Simulation summary

La3ScAl2O9 (P4/mmm); PBE; hole effective mass (harmonic mean over directions) 0.776 m_0
perovskite BaZrS3 (Pnma), +1.5% biaxial strain in the (010) plane; PBEsol; hole effective mass (harmonic mean over directions) 0.358 m_0; strain-induced change in total energy 4.803 meV/atom; mean in-plane stress σ_∥ (positive = tensile) 2.134 GPa
K6ZnTe4 (P63mc), +1% biaxial strain in the (0001) plane; PBE; hole effective mass (harmonic mean over directions) 0.743 m_0; strain-induced change in total energy 0.654 meV/atom; mean in-plane stress σ_∥ (positive = tensile) 0.275 GPa
SrMgF4 (P4/nmm); vdW-DF-cx (remark: doubtful); hole effective mass (harmonic mean over directions) 3.211 m_0
WMoTeSe3 (P1), -1% uniaxial strain along [001]; optB88-vdW; hole effective mass (harmonic mean over directions) 1.096 m_0
CaZnSeTe (R3m); PBE; hole effective mass (harmonic mean over directions) 0.419 m_0
Y2ScInN4 (R3m); LDA (VWN); hole effective mass (harmonic mean over directions) 0.424 m_0
In3AlN4 (Pm), +2% uniaxial strain along [100]; LDA (remark: doubtful: the gap is so narrow that the bands may be inverted); hole effective mass (harmonic mean over directions) 0.136 m_0